Calculated properties

crystal & symmetry & system & functional & remark & result \\
\hline
zinc cadmium aluminum selenide Zn$_{2}$CdAl$_{2}$Se$_{6}$ & #1 & - & DFT-PBEsol & - & total (electronic + ionic) dielectric constant 9.7 \\
Ca-Sc-Zn compound CaScZn$_{4}$ & #47 & (001) biaxial strain, ε$_{∥}$ = +2%, ε$_{⊥}$ = 0 & DFT-r2SCAN & without LO-TO splitting & highest phonon wavenumber at q = 0 (without LO–TO splitting) 215 cm^-1 \\
W-Mo-Ir-Pt compound W$_{2}$Mo$_{2}$Ir$_{3}$Pt & #35 & - & PET-OMat-S (machine-learned potential) & - & lowest zone-center optical phonon frequency (negative if imaginary) 100.7 cm^-1 \\
Li-Ca-Bi compound LiCaBi & #186 & - & DFT-HSE06 & - & calculated electronic band gap 1.37 eV \\
Pb$_{6}$S$_{5}$Se & #12 & - & optB88-vdW & doubtful & directionally averaged hole effective mass (harmonic mean) 0.138 m_0 \\
CaPb4Se2S3 & C2/m & - & PET-OMat-S (machine-learned potential) & - & Voigt–Reuss–Hill shear modulus 26.52 GPa; isotropic Young's modulus in the Voigt–Reuss–Hill (VRH) scheme 67.43 GPa; highest Γ-point phonon frequency of the simulation cell 198.7 cm^-1; mixing energy relative to CaPb$_{4}$S$_{5}$ and CaPb$_{4}$Se$_{5}$ in the I4/m structure 7.677 meV/atom; Poisson's ratio from the Hill-averaged bulk and shear moduli 0.271; polycrystalline longitudinal sound velocity 3.540 km/s \\
Ta-In compound Ta$_{3}$In & #123 & under uniaxial strain of +2.4% in the [001] direction, other dimensions fixed & DFT-HSE06 & - & calculated electronic band gap 0.00 eV \\
ε-NTa & #189 & (0001) biaxial strain, ε = +1.6% & PET-OMat-S (machine-learned potential) & without LO-TO splitting & highest phonon wavenumber at q = 0 (without LO–TO splitting) 621 cm^-1 \\
La-Ag-Au-In compound LaAg$_{3}$AuIn & #160 & - & MACE-MPA-0 (machine-learned potential) & - & elastic Debye temperature θ$_{D}$ 175.0 K \\
Hf-Ta-Mo compound Hf$_{2}$TaMo$_{3}$ & #35 & - & DFT-PBEsol & - & compression modulus 182 GPa \\
Ba$_{2}$CaNa$_{3}$P$_{2}$Sb & #38 & - & DFT-r2SCAN & - & calculated smallest valence-to-conduction band gap at the same k-point 1.342 eV \\
BaGeP & #187 & - & PET-MAD-S 1.6 (machine-learned potential) & - & Voigt–Reuss–Hill shear modulus 11.77 GPa; isotropic Young's modulus in the Voigt–Reuss–Hill (VRH) scheme 32.61 GPa; elastic stiffness c11 62.22 GPa; elastic stiffness c12 58.54 GPa; elastic stiffness c13 25.75 GPa; elastic stiffness c33 84.37 GPa \\
ordered WS$_{1.25}$Se$_{0.75}$ & #156 & under 1 GPa & r2SCAN+D3(BJ) & - & lattice parameter along the a axis 3.205 Å; c 24.95 Å; density ρ 8.473 g cm⁻³; avg. NN distance r$_{NN}$ 2.443 Å; distance from selenium to the closest atom in its first coordination shell 2.509 Å; maximum first-shell bond length around selenium 2.516 Å \\
Zr-Pd-Ga compound ZrPd$_{2}$Ga & #225 & - & PBEsol+DMFT & - & long-time d-shell moment in the paramagnet (maximum over sites) 0.025 μB; largest instantaneous d-shell magnetic moment 0.786 μB; QP mass enhancement 1.018 \\
tantalum germanide Ta$_{2}$Ge & #139 & - & PET-MAD-S 1.6 (machine-learned potential) & - & ΔE$_{f}$ -0.15 eV/atom \\
ordered AlP$_{0.2}$As$_{0.8}$ & #119 & - & PET-OMAD-S (machine-learned potential) & - & average volume per atom 22.4 Å³ per atom \\